Computed values

LiMg2AlV4O8 [I-42d], neutral V vacancy by r²SCAN+U -> vacancy-induced Δμ_tot 1.02 μB
Ag2CdGeSe3Te [No. 8], neutral silver vacancy by r²SCAN+rVV10 -> vacancy-induced Δμ_tot 0.00 μB
Be2O4Ti [No. 148], neutral oxygen vacancy by r2SCAN -> vacancy-induced Δμ_tot 0.00 μB
PbSnTe2 [No. 26], neutral tin vacancy by r²SCAN+rVV10 -> vacancy-induced Δμ_tot 0.00 μB
GaSe2 [No. 2], neutral selenium vacancy by r²SCAN+D4 -> vacancy-induced Δμ_tot 0.00 μB
ordered AlAs0.0625P0.9375 [No. 10], neutral aluminum vacancy by r2SCAN -> vacancy-induced Δμ_tot 0.99 μB
AlBa2Se3 [No. 167], neutral selenium vacancy by r²SCAN+rVV10 -> vacancy-induced Δμ_tot 0.00 μB
AlB3V [No. 164], neutral aluminum vacancy by r2SCAN -> vacancy-induced Δμ_tot 0.00 μB